Simulation summary

formula, case, method, remark, result
interstitial H in amorphous In2O3, mean over sites, r²SCAN, "a learned potential made the glass; not checked against measurements; leaves out levels buried in the valence band, so may be too shallow; some of its traps are shallow in r2SCAN, and may ionise in a larger cell", "filled Kohn-Sham defect level relative to the conduction band minimum (charge -1, as a hydroxyl beside two trapped electrons) -0.05 eV"
"hydrogen interstitial defect in a-Ga-Zn-O, Ga/Zn = 1/2", avg. over sites, HSE06 (relaxed in HSE06), "a learned potential made the glass; not checked against measurements; leaves out levels buried in the valence band, so may be too shallow; some of its traps are shallow in r2SCAN, and may ionise in a larger cell", "filled Kohn-Sham defect level relative to the conduction band minimum (charge -1, as a hydroxyl beside two trapped electrons) -1.21 eV"
"substitutional hydrogen on an oxygen site, H_O, in amorphous indium gallium zinc oxide (In:Ga:Zn = 5:1:3)", avg. over sites, HISS, "a learned potential made the glass; not checked against measurements; leaves out levels buried in the valence band, so may be too shallow; some of its traps are shallow in r2SCAN, and may ionise in a larger cell", "position of the filled Kohn-Sham defect state relative to the CBM, q = -1 -1.23 eV"
oxygen vacancy in amorphous indium–gallium–zinc oxide (In:Ga:Zn atomic ratio 1:1:4), "3-site average, 1 Ga + 2 Zn around O", HSE, "a learned potential made the glass; probably too shallow; leaves out levels buried in the valence band; some of its traps are shallow in r2SCAN, and may ionise in a larger cell", "position of the filled Kohn-Sham defect state relative to the CBM, q = 0 -1.82 eV"
"substitutional hydrogen on an oxygen site, H_O, in amorphous indium gallium zinc oxide (In:Ga:Zn = 3:1:2)", avg. over sites, DD-PBE0, "a learned potential made the glass; not checked against measurements; leaves out levels buried in the valence band, so may be too shallow; some of its traps are shallow in r2SCAN, and may ionise in a larger cell", "position of the filled Kohn-Sham defect state relative to the CBM, q = -1 -1.29 eV"
oxygen vacancy (V_O) in amorphous gallium zinc oxide with Ga:Zn = 5:1, "O site coordinated to 3 Ga, mean of 17 sites", HSE, a learned potential made the glass; probably too shallow; leaves out levels buried in the valence band, "position of the filled Kohn-Sham defect state relative to the CBM, q = 0 -2.39 eV"
interstitial H in amorphous In-Ga oxide (In:Ga = 1:5), mean over sites, HSE, "a learned potential made the glass; not checked against measurements; leaves out levels buried in the valence band, so may be too shallow; some of its traps are shallow in r2SCAN, and may ionise in a larger cell", "filled Kohn-Sham defect level relative to the conduction band minimum (charge -1, as a hydroxyl beside two trapped electrons) -1.62 eV"
oxygen vacancy in low-density amorphous InGaZnO4 (5.53 g/cm³), avg. over sites, HISS, "a learned potential made the glass; leaves out levels buried in the valence band, so may be too shallow; some of its traps are shallow in r2SCAN, and may ionise in a larger cell", "position of the filled Kohn-Sham defect state relative to the CBM, q = 0 -1.88 eV"